wurtzite AlN (P63mc), Hf on Al's site next to a vacancy of Al, charge +1, spin 3/2, about Cs symmetry, nucleus: Al with 4 N at 1.87 to 1.89 Å, 1.89 Å from the atom with the most spin, mean of 2 alike
functional: PBEsol on HSE06 geometries
remark: the ground state is unsure; the isotropic part lacks core polarization
²⁷Al isotropic hyperfine coupling constant: -7.31 MHz
²⁷Al dipolar hyperfine coupling b (A∥ = a_iso + 2b): 0.42 MHz

sapphire (Al2O3), complex formed by a nitrogen-for-oxygen substitution and a magnesium-for-aluminum substitution (N_O–Mg_Al), charge +1, spin 1/2, about C1 symmetry, nucleus: Al with 6 O at 1.83 to 1.98 Å, 2.84 Å from the atom with the most spin
functional: PBEsol on HSE06 geometries
remark: the isotropic part lacks core polarization
²⁷Al isotropic hyperfine coupling constant: 20.5 MHz
²⁷Al dipolar hyperfine coupling b (A∥ = a_iso + 2b): 2.48 MHz